Calculated properties

Crystal & Symmetry & System & Functional & Remark & Result \\
\hline
2H-MoS2 & P63/mmc & C on Mo's site & r²SCAN+rVV10 with HSE06 band edges & - & acceptor level (0/-1) above E$_v$ 0.59 eV; acceptor level (0/-1) below E$_c$ 0.89 eV \\
short-circuited Al(111)/wurtzite AlN(0001)/Al(111) capacitor & - & t$_{FE}$ = 6 cation layers, Al (FCC) strained to match the FE, single domain, abrupt metal/FE interfaces & LDA on r²SCAN+rVV10 geometries & not checked against measurements; the film is so thin that its interfaces distort its middle; an electrode reconstructed & E$_z$ in the film (+z along the out-of-plane polarization) 0.6 MV/cm \\
ordered Hf$_{0.5}$Zr$_{0.5}$O$_2$ & P2$_1$, monoclinic & C at the O position, ordered alloy, 2a site coordinated by 2 Zr, 2 Hf and 4 O at an average distance of 2.38 Å & DD-RSH-CAM & this charge state isn't settled & closest carbon–oxygen distance, charge state +6 1.35 Å; off-center displacement of C (charge state +6) 1.90 Å; closest carbon–oxygen distance, charge state +4 1.40 Å; off-center displacement of C (charge state +4) 1.44 Å; closest carbon–oxygen distance, charge state +3 1.38 Å; off-center displacement of C (charge state +3) 1.56 Å \\
α-quartz SiO$_2$ & - & complex formed by a Li interstitial and B at the Si position, charge 0, C1 but nearly C2 symmetry, local vibrational mode: the 3rd highest of 4, in a phonon gap & DFT-r2SCAN & its lab check passed, but had no case like this & mode frequency (harmonic) 938 cm^-1; harmonic vibrational frequency with the defect's ¹¹B replaced by ¹⁰B 959 cm^-1 \\
intermediate 1 in the scission of the In-P bond of InP (cluster model InCl$_2$(H$_2$O)-PH$_2$) by H$_3$PO$_4$ in an aqueous medium & - & 3 further explicit waters, etchant at 1 mol/L, a path on which the metal first binds the new group; at this point: with the bond whole and a new group other than water on the metal & B3LYP-D4/C-PCM & - & In–P distance to the leaving group 2.501 Å \\
free-standing (101) slab of nonpolar orthorhombic (Pbcn) ZrO$_2$ with 12 cation layers & - & indices in the a, b, c = 5.0, 5.6, 5.2 Å setting, adsorbate-free & PBEsol on r²SCAN+rVV10 geometries & not checked against measurements; the Pbcn crystal isn't quite a minimum; the film left that phase as it relaxed, and what it became depends on the search & surface excess energy per unit area relative to the parent crystal, averaged over both sides 0.897 J/m²; E$_{rel}$ (reference: bulk monoclinic P21/c) 348.8 meV per cation; absolute value of the vacuum-level discontinuity across the film 0.00 eV \\
SiBr$_3$CH$_3$(ads) on W(110) & - & - & rev-vdW-DF2 & this method missed its lab check & E$_{ad}$ (negative = bound) -0.94 eV; formation energy w.r.t. CH$_4$(g) + SiH$_4$(g) + HBr(g) + H$_2$(g) -3.19 eV \\
pyridine adsorbed on bare Al(111) & - & coverage 0.91 per nm², intact & rev-vdW-DF2 & - & shortest bond from adsorbate N to surface Al 2.07 Å \\
amorphous InGaZnO4 of low density (5.24 g/cm³) & - & In atom (bonded to 4 O at 2.03 to 2.11 Å), defect-free, quenched sample 1 & r²SCAN with semicore states & such values missed their lab check, which had only other elements; a learned potential made the glass & ¹¹⁵In nuclear quadrupole coupling constant (C_Q) 302 MHz \\
C54 TiSi2(001) with one adsorbed Ti atom per cell & - & 157 Å² surface cell, with a the shortest axis and c the longest & r²SCAN + Boltzmann transport & this method missed its lab check on pure metals; the bare face reconstructs in this cell; includes a change of the whole surface's reconstruction & complement of the specularity parameter, 1 - p (0 for specular scattering) 0.760; current-direction-averaged slope of film resistivity versus inverse thickness per surface, thick-film limit 12.49 μΩ cm nm; resistivity size-effect coefficient per surface, Δρ × t, thick-film limit, transport along [100] 13.67 μΩ cm nm; resistivity size-effect coefficient per surface, Δρ × t, thick-film limit, transport along [010] 11.30 μΩ cm nm; diffuse surface scattering cross section per defect 78.2 Å²; increase in ρt over the clean surface, normalized to 1 defect per nm² 12.85 μΩ cm nm \\
Ni$_2$Si & Pnma, orthorhombic & Si vacancy & RPBE + defect scattering theory & not checked against measurements & isotropic average of the dilute-limit defect resistivity per at.% 18.8 μΩ cm per at.% \\
unpassivated silicon (100) in the p(2×2) tilted-dimer structure & - & intact adsorbed Zr(NMe2)4, adsorbed at a surface density of 0.85 × 10¹⁴ per cm² & r²SCAN on r²SCAN+rVV10 geometries & - & vacuum-level shift upon adsorption (vs. the adsorbate-free surface) -1.46 eV \\